DFT results

Rh(CH2CHCH2)3 adsorbed on the Rh(111) surface precovered with 3.8 × 10^14 N atoms/cm², 1.57 nm² cell
functional: rev-vdW-DF2
nearest-neighbour C_ads–Rh_surf distance: 2.15 Å
d_max(Rh-C) within the adsorbate: 2.45 Å
maximum C-C bond length within the adsorbate: 1.46 Å